Calculated properties

## monoclinic Au2Te2Se in C2/m, monoclinic
BEEF-vdW results
remark: doubtful: the cells may differ in a second way, such as a distortion that only some of them made, so their differences needn't come from the stated change
DOS within ~0.2 eV of EF: 0.514 states/eV per atom

## orthorhombic AlZn3Ba4 in Pmm2, orthorhombic, +1.5% shear strain between [100] and [001]
DFT-r2SCAN results
DOS within ~0.2 eV of EF: 0.706 states/eV per atom
strain energy per atom: 0.104 meV atom⁻¹
shear stress τ: 0.098 GPa

## Y2NBi in P4/nmm, +2.25% shear strain between [100] and [001]
DFT-PBEsol results
DOS within ~0.2 eV of EF: 0.117 states/eV per atom
strain energy per atom: 0.768 meV atom⁻¹
shear stress τ: 0.479 GPa

## cubic SnSrS3 in Pm-3m, cubic
PBEsol+SOC results
DOS within ~0.2 eV of EF: 0.439 states/eV per atom

## orthorhombic PbSiGe2 in Pmm2, orthorhombic, on the lattice of SnSiGe2
DFT-PBEsol results
DOS within ~0.2 eV of EF: 0.099 states/eV per atom
polycrystalline shear modulus in the Voigt-Reuss-Hill approximation: 30.81 GPa
VRH-averaged elastic modulus E: 80.33 GPa
ν_VRH: 0.304
polycrystalline P-wave velocity: 4.146 km/s
vt (polycrystal): 2.201 km/s

## hexagonal Nb3Se2Te4 in P-6m2, hexagonal
rSCAN results
DOS within ~0.2 eV of EF: 1.002 states/eV per atom

## BaSrIr2O6 in P3m1
DFT (LDA) results
DOS within ~0.2 eV of EF: 0.510 states/eV per atom

## C15 TaV2 in Fd-3m
DFT (LDA) results
DOS within ~0.2 eV of EF: 1.533 states/eV per atom

## tetragonal PtRu4V5 in P4/mmm, tetragonal, on the lattice of V5Ru4Co
DFT-PBEsol results
DOS within ~0.2 eV of EF: 1.589 states/eV per atom
spin polarization ratio near the Fermi energy: 13.30 %
largest atomic spin magnetic moment: 0.367 μB

## Y4CdAuZn2 in Pmm2, +2.25% biaxial strain in the (100) plane
DFT-PBEsol results
DOS within ~0.2 eV of EF: 0.894 states/eV per atom
strain energy per atom: 6.052 meV atom⁻¹
mean in-plane stress σ∥ (positive = tensile): 1.955 GPa

## IrCu5 in R32, -0.75% biaxial strain in the (10-10) plane
DFT-HSE06 results
DOS within ~0.2 eV of EF: 0.295 states/eV per atom
strain energy per atom: 1.008 meV atom⁻¹
mean in-plane stress σ∥ (positive = tensile): -1.769 GPa

## rhombohedral LiPtZr3Hf3 in R3, rhombohedral
r2SCAN+rVV10 results
DOS within ~0.2 eV of EF: 1.218 states/eV per atom

## orthorhombic Bi3RuMn in Cmmm, orthorhombic
DFT-PBEsol results
DOS within ~0.2 eV of EF: 0.585 states/eV per atom
spin polarization ratio near the Fermi energy: -5.06 %
largest atomic spin magnetic moment: 3.666 μB

## Sr2Pd4As3 in I-4m2, at 2 GPa
r2SCAN+rVV10 results
DOS within ~0.2 eV of EF: 0.405 states/eV per atom

## tetragonal FeNi3 in I4/mmm, tetragonal, on the lattice of Ni3Sn
DFT (LDA) results
DOS within ~0.2 eV of EF: 1.182 states/eV per atom
mean carrier speed at the Fermi energy: 2.190 10⁵ m/s
spin polarization ratio near the Fermi energy: -68.28 %
largest atomic spin magnetic moment: 2.867 μB
expt.: unstrained FeNi3 (Cu3Au type (L1_2), Pm-3m): ordered moment = 2.97 μB (for Fe, 298 K, neutron diffraction and magnetization)

## Ta2Rh2GaAl in P-6m2
rev-vdW-DF2 results
DOS within ~0.2 eV of EF: 0.535 states/eV per atom